## amorphous In-Ga oxide (In:Ga = 1:5), Ga atom (neighbours O at 1.80, 1.84, 1.90 and 2.11 Å; nearest metal Ga at 2.96 Å; 1.79 Å from the defect) at an O vacancy (charge +2; the missing O was bonded to 3 Ga; nearest metals Ga at 1.8 Å, Ga at 1.9 Å, Ga at 3.3 Å, Ga at 3.5 Å and Ga at 3.6 Å)
LAK ΔSCF on r²SCAN geometries results
remark: not checked against measurements; a learned potential made the glass; includes a lasting rearrangement of the glass; without the cell's charged background, about 0.2 eV higher per unit of positive charge
Ga 2p chemical shift in binding energy, referenced to the average of all Ga sites in the defect-free film: 0.83 eV